r²SCAN gives Sr$_{3}$Zn$_{2}$Ga$_{3}$ (Cmcm, orthorhombic) a ΔH$_{f}$ of -0.42 eV per atom.

r²SCAN predicts that Ni5InSb (P4/mmm) has a ρλ along the worst axis of 31.0 ×10⁻¹⁶ Ω m².

r²SCAN gives Y$_{2}$Ni$_{4}$GeP$_{3}$ (P4mm, tetragonal) a DOS(E$_{F}$) of 0.35 per eV per atom.

r2SCAN+rVV10 gives ordered Ta$_{0.25}$Nb$_{0.75}$Se$_{2}$ (R$\bar{3}$m, rhombohedral) a ΔH$_{f}$ of -0.94 eV per atom.

r²SCAN gives Ba$_{5}$Al$_{5}$Ge (P$\bar{6}$m2, hexagonal) a L* value of 76, a CIELAB a* of 4, a b* (CIELAB color) of 1 and a chroma (C*$_{ab}$) of 4.

r2SCAN+U predicts that NbVO$_{4}$ (I4$_{1}$/a, tetragonal) has an electron mass m* in the basal (ab) plane of 1.3 m_0 and an electron effective mass along [001] of 45 m_0.

r²SCAN predicts that Fe$_{7}$Si (I4/mmm, tetragonal) has a net magnetization of 2.20 Bohr magnetons per atom.

r²SCAN gives Rb2BrF6 (C2/m) a hull distance of 54 meV per atom, an atomization energy per atom of 2.76 eV per atom and a crystallographic density D$_{x}$ of 3.92 g/cm^3.